Fe₄Rh₃Pt (Pmma); r²SCAN; plasma frequency: 4.69 eV; rms Fermi velocity: 3.78 ×10⁵ m/s; resistivity times mean free path: 13.3 ×10⁻¹⁶ Ω m²; lowest plasma frequency: 4.50 eV; highest plasma frequency: 4.86 eV; resistivity times mean free path along best axis: 11.1 ×10⁻¹⁶ Ω m²